Computed values

* CuZn2AlTe4 (I-42m): r²SCAN+rVV10 rms thermal displacement of Te atoms parallel to c at 298 K 0.101 angstrom, Te RMS displacement ⊥ c at 298 K 0.101 angstrom
* Ba12FeSi3S20 (Pm): r²SCAN+rVV10 rms vibrational amplitude of Ba in the a direction at 298 K 0.112 angstrom, b-axis RMS displacement of Ba at 298 K 0.100 angstrom, rms thermal displacement of Ba atoms parallel to c at 298 K 0.106 angstrom, rms vibrational amplitude of Fe in the a direction at 298 K 0.094 angstrom, b-axis RMS displacement of Fe at 298 K 0.086 angstrom, rms thermal displacement of Fe atoms parallel to c at 298 K 0.100 angstrom